N on O's site in amorphous InGaZnO4 (cooled at 3 K/ps), at an O site originally bonded to Ga at 1.89 Å, Ga at 1.89 Å, Ga at 1.92 Å
functional: DFT-r2SCAN
remark: a learned potential made the glass; not checked against measurements, and a related check on crystals missed; one site in one model
reaction energy for filling the oxygen vacancy with ½N2 (charge state 0 → -1, Fermi level at the CBM, negative if favorable): -0.14 eV
reaction energy for filling the oxygen vacancy with ½N2 (charge state +2 → -1, Fermi level at the CBM, negative if favorable): 1.78 eV

F on O's site in amorphous In-Ga-Zn oxide (In:Ga:Zn = 2:1:1), at an O site originally bonded to In at 2.10 Å, In at 2.17 Å, In at 2.19 Å, In at 2.38 Å
functional: DD-PBE0
remark: a learned potential made the glass; not checked against measurements; one site in one model
reaction energy for filling the oxygen vacancy with ½F2 (charge state 0 → +1, Fermi level at the CBM, negative if favorable): -3.93 eV
reaction energy for filling the oxygen vacancy with ½F2 (charge state +2 → +1, Fermi level at the CBM, negative if favorable): -5.40 eV

F on O's site in amorphous In-Ga-Zn oxide (In:Ga:Zn = 5:1:6), at an O site originally bonded to Zn at 1.97 Å, In at 2.05 Å, In at 2.12 Å, Zn at 2.33 Å
functional: DFT-r2SCAN
remark: a learned potential made the glass; not checked against measurements; one site in one model
reaction energy for filling the oxygen vacancy with ½F2 (charge state 0 → +1, Fermi level at the CBM, negative if favorable): -4.46 eV
reaction energy for filling the oxygen vacancy with ½F2 (charge state +2 → +1, Fermi level at the CBM, negative if favorable): -3.94 eV

one F atom replacing one O atom in amorphous In-Ga oxide (In:Ga atomic ratio 1:2), site-averaged
functional: HSE06 (relaxed in HSE06)
remark: a learned potential made the glass; not checked against measurements
reaction energy for filling the oxygen vacancy with ½F2 (charge state 0 → +1, Fermi level at the CBM, negative if favorable): -4.13 eV
reaction energy for filling the oxygen vacancy with ½F2 (charge state +2 → +1, Fermi level at the CBM, negative if favorable): -4.58 eV

substitutional nitrogen impurity (N_O) in amorphous In-Ga-Zn-O of composition In:Ga:Zn = 2:1:2, on a threefold-coordinated O site with Ga (1.82, 1.85 Å) and Zn (1.98 Å) neighbors in the pristine host
functional: HSE06 (relaxed in HSE06)
remark: a learned potential made the glass; not checked against measurements, and a related check on crystals missed; one site in one model
reaction energy for filling the oxygen vacancy with ½N2 (charge state 0 → -1, Fermi level at the CBM, negative if favorable): 0.18 eV
reaction energy for filling the oxygen vacancy with ½N2 (charge state +2 → -1, Fermi level at the CBM, negative if favorable): 0.65 eV

Cl on O's site in amorphous Ga-Zn oxide (Ga:Zn = 1:5), at an O site originally bonded to Ga at 1.84 Å, Zn at 1.96 Å, Zn at 2.06 Å, Zn at 2.15 Å
functional: HISS
remark: a learned potential made the glass; not checked against measurements; one site in one model
reaction energy for filling the oxygen vacancy with ½Cl2 (charge state 0 → +1, Fermi level at the CBM, negative if favorable): -1.52 eV
reaction energy for filling the oxygen vacancy with ½Cl2 (charge state +2 → +1, Fermi level at the CBM, negative if favorable): -3.92 eV

one N atom replacing one O atom in amorphous In-Zn oxide (In:Zn atomic ratio 2:1), at an O site originally bonded to Zn at 1.87 Å, In at 2.04 Å, Zn at 2.05 Å
functional: HSE06 (relaxed in HSE06)
remark: a learned potential made the glass; not checked against measurements, and a related check on crystals missed; one site in one model
reaction energy for filling the oxygen vacancy with ½N2 (charge state 0 → -1, Fermi level at the CBM, negative if favorable): 1.86 eV
reaction energy for filling the oxygen vacancy with ½N2 (charge state +2 → -1, Fermi level at the CBM, negative if favorable): 0.96 eV

N on O's site in amorphous In-Ga oxide (In:Ga = 3:1), at an O site originally bonded to Ga at 1.93 Å, Ga at 1.93 Å, In at 2.13 Å
functional: HSE06 (relaxed in HSE06)
remark: a learned potential made the glass; not checked against measurements, and a related check on crystals missed; one site in one model
reaction energy for filling the oxygen vacancy with ½N2 (charge state 0 → -1, Fermi level at the CBM, negative if favorable): 0.75 eV
reaction energy for filling the oxygen vacancy with ½N2 (charge state +2 → -1, Fermi level at the CBM, negative if favorable): 1.73 eV

substitutional chlorine impurity (Cl_O) in amorphous In-Ga-Zn-O of composition In:Ga:Zn = 5:1:3, fourfold O site in the pristine host, with Ga at 1.88 Å and In at 2.16, 2.18 and 2.23 Å
functional: HSE06 (relaxed in HSE06)
remark: a learned potential made the glass; not checked against measurements; one site in one model
reaction energy for filling the oxygen vacancy with ½Cl2 (charge state 0 → +1, Fermi level at the CBM, negative if favorable): -0.63 eV
reaction energy for filling the oxygen vacancy with ½Cl2 (charge state +2 → +1, Fermi level at the CBM, negative if favorable): 0.13 eV

F on O's site in amorphous In-Ga oxide (In:Ga = 1:5), at an O site originally bonded to Ga at 1.83 Å, Ga at 1.85 Å, In at 2.13 Å
functional: DFT-r2SCAN
remark: a learned potential made the glass; not checked against measurements; one site in one model
reaction energy for filling the oxygen vacancy with ½F2 (charge state 0 → +1, Fermi level at the CBM, negative if favorable): -4.24 eV
reaction energy for filling the oxygen vacancy with ½F2 (charge state +2 → +1, Fermi level at the CBM, negative if favorable): -5.94 eV

N on O's site in amorphous In-Ga-Zn oxide (In:Ga:Zn = 3:2:1), at an O site originally bonded to Ga at 1.85 Å, Ga at 1.97 Å, In at 2.25 Å, In at 2.63 Å
functional: DFT-HSE06
remark: a learned potential made the glass; not checked against measurements, and a related check on crystals missed; one site in one model; includes a lasting rearrangement of the glass
reaction energy for filling the oxygen vacancy with ½N2 (charge state 0 → -1, Fermi level at the CBM, negative if favorable): -0.37 eV
reaction energy for filling the oxygen vacancy with ½N2 (charge state +2 → -1, Fermi level at the CBM, negative if favorable): -0.13 eV

substitutional fluorine impurity (F_O) in amorphous In-Ga-Zn-O of composition In:Ga:Zn = 4:2:3, oxygen position formerly bound to one gallium (1.85 Å) and two indium atoms (2.09, 2.14 Å)
functional: DFT-HSE06
remark: a learned potential made the glass; not checked against measurements; one site in one model
reaction energy for filling the oxygen vacancy with ½F2 (charge state 0 → +1, Fermi level at the CBM, negative if favorable): -4.61 eV
reaction energy for filling the oxygen vacancy with ½F2 (charge state +2 → +1, Fermi level at the CBM, negative if favorable): -4.51 eV

substitutional fluorine impurity (F_O) in amorphous In-Ga-Zn-O of composition In:Ga:Zn = 1:1:2, on the O site with neighbors Zn (1.94 Å), Zn (2.00 Å), In (2.12 Å) and Ga (2.14 Å) in the pristine host
functional: HISS
remark: a learned potential made the glass; not checked against measurements; one site in one model; includes a lasting rearrangement of the glass
reaction energy for filling the oxygen vacancy with ½F2 (charge state 0 → +1, Fermi level at the CBM, negative if favorable): -4.01 eV
reaction energy for filling the oxygen vacancy with ½F2 (charge state +2 → +1, Fermi level at the CBM, negative if favorable): -5.84 eV

substitutional chlorine impurity (Cl_O) in amorphous In-Ga-Zn-O of composition In:Ga:Zn = 1:3:2, host O site with Ga/In/In/Zn neighbours originally at 1.85/2.06/2.12/2.47 Å
functional: DFT-HSE06
remark: a learned potential made the glass; not checked against measurements; one site in one model
reaction energy for filling the oxygen vacancy with ½Cl2 (charge state 0 → +1, Fermi level at the CBM, negative if favorable): -0.64 eV
reaction energy for filling the oxygen vacancy with ½Cl2 (charge state +2 → +1, Fermi level at the CBM, negative if favorable): -1.82 eV